Simulation summary

amorphous ternary oxide containing gallium and zinc in a mole ratio of 5 to 1, Ga atom (neighbours O at 1.82, 1.84, 1.89 and 1.90 Å; nearest metal Ga at 2.80 Å; 6.34 Å from the defect) at an O vacancy holding one H (charge 0; as H on metal; the missing O was bonded to 2 Ga and 2 Zn; nearest metals Zn at 1.8 Å, Ga at 1.9 Å, Zn at 2.2 Å, Ga at 2.3 Å and Ga at 3.2 Å); DFT-r2SCAN (remark: not checked against measurements; a learned potential made the glass; this method's Ga and In couplings were 30 to 70% too small in two measured radicals; the isotropic part lacks core polarization; this form is never the stable one in HSE06); isotropic ⁶⁹Ga hyperfine coupling: 36.1 MHz; principal ⁶⁹Ga hyperfine value (smallest in size): 33.8 MHz; principal ⁶⁹Ga hyperfine value (middle in size): 34.1 MHz; principal ⁶⁹Ga hyperfine value (largest in size): 40.5 MHz
amorphous 2:3:1 indium-gallium-zinc oxide, Ga atom (neighbours O at 1.83, 1.84 and 1.87 Å; nearest metal In at 2.95 Å; 1.89 Å from the defect) with the most spin in its sphere at an O vacancy holding one H (charge 0; as H on metal; the missing O was bonded to 1 In and 2 Ga; nearest metals Ga at 1.9 Å, In at 1.9 Å, Ga at 2.1 Å, Ga at 3.1 Å and Ga at 3.6 Å); HSE06 on r2SCAN geometries (remark: not checked against measurements; a learned potential made the glass; this method's Ga and In couplings were 30 to 70% too small in two measured radicals; the isotropic part lacks core polarization; this form is never the stable one in HSE06); isotropic ⁶⁹Ga hyperfine coupling: 1755 MHz; principal ⁶⁹Ga hyperfine value (smallest in size): 1693 MHz; principal ⁶⁹Ga hyperfine value (middle in size): 1694 MHz; principal ⁶⁹Ga hyperfine value (largest in size): 1880 MHz
amorphous In-Ga-Zn oxide (In:Ga:Zn = 1:3:6), Ga atom (neighbours O at 1.82, 1.83, 1.90 and 1.91 Å; nearest metal Zn at 2.70 Å; 5.14 Å from the defect) at an O vacancy (charge +1; the missing O was bonded to 1 In and 2 Zn; nearest metals In at 2.0 Å, Zn at 2.5 Å, Zn at 2.9 Å, Zn at 2.9 Å and Zn at 3.0 Å); LAK on r2SCAN geometries (remark: not checked against measurements; a learned potential made the glass; it may ionize in a larger cell; the isotropic part lacks core polarization; this form is never the stable one in HSE06); isotropic ⁶⁹Ga hyperfine coupling: 49.9 MHz; principal ⁶⁹Ga hyperfine value (smallest in size): 47.5 MHz; principal ⁶⁹Ga hyperfine value (middle in size): 47.9 MHz; principal ⁶⁹Ga hyperfine value (largest in size): 54.3 MHz
amorphous InGaZnO4 (cooled at 3 K/ps), Ga atom (neighbours O at 1.81, 1.85 and 1.88 Å; nearest metal Ga at 2.55 Å; 1.89 Å from the defect) with the most spin in its sphere at an O vacancy (charge +1; the missing O was bonded to 3 Ga; nearest metals Ga at 1.9 Å, Ga at 1.9 Å, Ga at 2.2 Å, Ga at 2.9 Å and Zn at 3.4 Å); DFT-r2SCAN (remark: not checked against measurements; a learned potential made the glass; this method's Ga and In couplings were 30 to 70% too small in two measured radicals; the isotropic part lacks core polarization; this form is never the stable one in HSE06); isotropic ⁶⁹Ga hyperfine coupling: 1350 MHz; principal ⁶⁹Ga hyperfine value (smallest in size): 1268 MHz; principal ⁶⁹Ga hyperfine value (middle in size): 1272 MHz; principal ⁶⁹Ga hyperfine value (largest in size): 1509 MHz
amorphous Ga2O3, Ga atom (neighbours O at 1.88, 1.88, 1.96 and 2.34 Å; H at 1.55 Å; nearest metal Ga at 2.99 Å; 1.55 Å from the defect) at an O vacancy holding one H (charge 0; as H on metal; the missing O was bonded to 3 Ga; nearest metals Ga at 1.7 Å, Ga at 1.9 Å, Ga at 2.5 Å, Ga at 3.3 Å and Ga at 3.3 Å); HSE06 on r2SCAN geometries (remark: not checked against measurements; a learned potential made the glass; this method's Ga and In couplings were 30 to 70% too small in two measured radicals; the isotropic part lacks core polarization; this form is never the stable one in HSE06); isotropic ⁶⁹Ga hyperfine coupling: 321 MHz; principal ⁶⁹Ga hyperfine value (smallest in size): 307 MHz; principal ⁶⁹Ga hyperfine value (middle in size): 307 MHz; principal ⁶⁹Ga hyperfine value (largest in size): 348 MHz
amorphous 3:2:1 indium-gallium-zinc oxide, Ga atom (neighbours O at 1.80, 1.80 and 1.87 Å; nearest metal In at 2.99 Å; 2.08 Å from the defect) at an O vacancy (charge +1; the missing O was bonded to 1 In and 2 Ga; nearest metals Ga at 1.8 Å, Ga at 2.1 Å, In at 2.6 Å, Ga at 3.3 Å and Zn at 3.6 Å); LAK on r2SCAN geometries (remark: not checked against measurements; a learned potential made the glass; it may ionize in a larger cell; the isotropic part lacks core polarization; this form is never the stable one in HSE06); isotropic ⁶⁹Ga hyperfine coupling: 335 MHz; principal ⁶⁹Ga hyperfine value (smallest in size): 314 MHz; principal ⁶⁹Ga hyperfine value (middle in size): 316 MHz; principal ⁶⁹Ga hyperfine value (largest in size): 375 MHz
amorphous 1:3:2 indium-gallium-zinc oxide, Ga atom (neighbours O at 1.82, 1.92 and 1.95 Å; H at 1.95 Å; nearest metal Zn at 2.70 Å; 1.69 Å from the defect) with the most spin in its sphere at an O vacancy holding one H (charge 0; as H on metal; the missing O was bonded to 2 Ga and 1 Zn; nearest metals Ga at 1.7 Å, Zn at 1.9 Å, Ga at 1.9 Å, Ga at 2.9 Å and Zn at 3.5 Å); HSE06 on r2SCAN geometries (remark: not checked against measurements; a learned potential made the glass; this method's Ga and In couplings were 30 to 70% too small in two measured radicals; the isotropic part lacks core polarization; this form is never the stable one in HSE06); isotropic ⁶⁹Ga hyperfine coupling: 2351 MHz; principal ⁶⁹Ga hyperfine value (smallest in size): 2281 MHz; principal ⁶⁹Ga hyperfine value (middle in size): 2285 MHz; principal ⁶⁹Ga hyperfine value (largest in size): 2487 MHz
amorphous In-Ga-Zn oxide (In:Ga:Zn = 2:1:2), Ga atom (neighbours O at 1.82, 1.86 and 1.89 Å; nearest metal Zn at 2.57 Å; 4.32 Å from the defect) with the most spin in its sphere at an O vacancy holding one H (charge 0; as H on metal; the missing O was bonded to 2 In and 2 Zn; nearest metals Zn at 1.9 Å, In at 2.1 Å, In at 2.3 Å, Zn at 2.4 Å and Ga at 2.7 Å); HSE06 on r2SCAN geometries (remark: not checked against measurements; a learned potential made the glass; it may ionize in a larger cell; this method's Ga and In couplings were 30 to 70% too small in two measured radicals; the isotropic part lacks core polarization; this form is never the stable one in HSE06); isotropic ⁶⁹Ga hyperfine coupling: 2587 MHz; principal ⁶⁹Ga hyperfine value (smallest in size): 2509 MHz; principal ⁶⁹Ga hyperfine value (middle in size): 2511 MHz; principal ⁶⁹Ga hyperfine value (largest in size): 2741 MHz
amorphous In-Ga-Zn oxide (In:Ga:Zn = 1:2:1), Ga atom (neighbours O at 1.93, 1.94, 1.99 and 2.09 Å; nearest metal Zn at 2.90 Å; 1.97 Å from the defect) with the most spin in its sphere at an O vacancy (charge +1; the missing O was bonded to 1 In, 1 Ga and 1 Zn; nearest metals Ga at 2.0 Å, Zn at 2.0 Å, In at 2.9 Å, Ga at 3.1 Å and Ga at 3.2 Å); HSE06 on r2SCAN geometries (remark: not checked against measurements; a learned potential made the glass; this method's Ga and In couplings were 30 to 70% too small in two measured radicals; the isotropic part lacks core polarization; this form is never the stable one in HSE06); isotropic ⁶⁹Ga hyperfine coupling: 1868 MHz; principal ⁶⁹Ga hyperfine value (smallest in size): 1799 MHz; principal ⁶⁹Ga hyperfine value (middle in size): 1800 MHz; principal ⁶⁹Ga hyperfine value (largest in size): 2004 MHz
amorphous ternary oxide containing gallium and zinc in a mole ratio of 1 to 1, Ga atom (neighbours O at 1.84, 1.86 and 1.91 Å; H at 1.61 Å; nearest metal Ga at 2.86 Å; 1.55 Å from the defect) at an O vacancy holding one H (charge 0; as H on metal; the missing O was bonded to 2 Ga and 1 Zn; nearest metals Ga at 1.6 Å, Ga at 2.0 Å, Zn at 2.2 Å, Ga at 3.3 Å and Ga at 3.5 Å); LAK on r2SCAN geometries (remark: not checked against measurements; a learned potential made the glass; it may ionize in a larger cell; the isotropic part lacks core polarization; this form is never the stable one in HSE06); isotropic ⁶⁹Ga hyperfine coupling: -140 MHz; principal ⁶⁹Ga hyperfine value (smallest in size): -126 MHz; principal ⁶⁹Ga hyperfine value (middle in size): -145 MHz; principal ⁶⁹Ga hyperfine value (largest in size): -150 MHz
amorphous Ga-Zn oxide (Ga:Zn = 2:1), Ga atom (neighbours O at 1.90, 1.90, 1.90 and 1.99 Å; nearest metal Zn at 2.85 Å; 1.7 Å from the defect) with the most spin in its sphere at an O vacancy (charge +1; the missing O was bonded to 2 Ga and 1 Zn; nearest metals Zn at 1.6 Å, Ga at 1.7 Å, Ga at 3.1 Å, Ga at 3.3 Å and Ga at 3.3 Å); DFT-r2SCAN (remark: not checked against measurements; a learned potential made the glass; this method's Ga and In couplings were 30 to 70% too small in two measured radicals; the isotropic part lacks core polarization; this form is never the stable one in HSE06); isotropic ⁶⁹Ga hyperfine coupling: 1323 MHz; principal ⁶⁹Ga hyperfine value (smallest in size): 1272 MHz; principal ⁶⁹Ga hyperfine value (middle in size): 1275 MHz; principal ⁶⁹Ga hyperfine value (largest in size): 1423 MHz
amorphous 1:4:1 indium-gallium-zinc oxide, Ga atom (neighbours O at 1.91, 1.94, 1.94, 1.94 and 2.03 Å; nearest metal Ga at 2.87 Å; 2.43 Å from the defect) at an O vacancy (charge +1; the missing O was bonded to 2 Ga; nearest metals Ga at 1.9 Å, Ga at 2.4 Å, Zn at 2.7 Å, Ga at 2.9 Å and Zn at 3.0 Å); HSE06 on r2SCAN geometries (remark: not checked against measurements; a learned potential made the glass; this method's Ga and In couplings were 30 to 70% too small in two measured radicals; the isotropic part lacks core polarization; this form is never the stable one in HSE06); isotropic ⁶⁹Ga hyperfine coupling: 62.0 MHz; principal ⁶⁹Ga hyperfine value (smallest in size): 55.7 MHz; principal ⁶⁹Ga hyperfine value (middle in size): 56.0 MHz; principal ⁶⁹Ga hyperfine value (largest in size): 74.3 MHz
amorphous ternary oxide containing indium and gallium in a mole ratio of 1 to 5, Ga atom (neighbours O at 1.81, 1.82 and 1.84 Å; nearest metal Ga at 2.74 Å; 2.36 Å from the defect) with the most spin in its sphere at an O vacancy (charge +1; the missing O was bonded to 3 Ga; nearest metals Ga at 1.8 Å, Ga at 2.2 Å, Ga at 2.4 Å, Ga at 3.4 Å and Ga at 3.5 Å); LAK on r2SCAN geometries (remark: not checked against measurements; a learned potential made the glass; the isotropic part lacks core polarization; this form is never the stable one in HSE06); isotropic ⁶⁹Ga hyperfine coupling: 1114 MHz; principal ⁶⁹Ga hyperfine value (smallest in size): 1040 MHz; principal ⁶⁹Ga hyperfine value (middle in size): 1043 MHz; principal ⁶⁹Ga hyperfine value (largest in size): 1258 MHz
amorphous Ga-Zn oxide (Ga:Zn = 1:2), Ga atom (neighbours O at 1.82, 1.83 and 1.87 Å; nearest metal Zn at 2.84 Å; 1.81 Å from the defect) with the most spin in its sphere at an O vacancy (charge +1; the missing O was bonded to 2 Ga and 2 Zn; nearest metals Zn at 1.7 Å, Ga at 1.8 Å, Ga at 2.2 Å, Zn at 2.9 Å and Ga at 3.6 Å); HSE06 on r2SCAN geometries (remark: not checked against measurements; a learned potential made the glass; this method's Ga and In couplings were 30 to 70% too small in two measured radicals; the isotropic part lacks core polarization; this form is never the stable one in HSE06); isotropic ⁶⁹Ga hyperfine coupling: 1111 MHz; principal ⁶⁹Ga hyperfine value (smallest in size): 1045 MHz; principal ⁶⁹Ga hyperfine value (middle in size): 1055 MHz; principal ⁶⁹Ga hyperfine value (largest in size): 1232 MHz
amorphous Ga-Zn oxide (Ga:Zn = 1:5), Ga atom (neighbours O at 1.83, 1.83 and 1.87 Å; nearest metal Zn at 2.80 Å; 1.69 Å from the defect) with the most spin in its sphere at an O vacancy (charge +1; the missing O was bonded to 1 Ga and 3 Zn; nearest metals Ga at 1.7 Å, Zn at 1.8 Å, Zn at 2.8 Å, Zn at 2.8 Å and Zn at 3.1 Å); LAK on r2SCAN geometries (remark: not checked against measurements; a learned potential made the glass; the isotropic part lacks core polarization; this form is never the stable one in HSE06); isotropic ⁶⁹Ga hyperfine coupling: 1412 MHz; principal ⁶⁹Ga hyperfine value (smallest in size): 1340 MHz; principal ⁶⁹Ga hyperfine value (middle in size): 1344 MHz; principal ⁶⁹Ga hyperfine value (largest in size): 1552 MHz